Computed values

formula  space group  theory  B_0 [GPa]
CsAuC2  P42/mmc  DFT-r2SCAN  30